First-principles data

When NbRuSi in P-62m is calculated with r2SCAN meta-GGA, the cell volume per atom is 14.7 Å³/atom.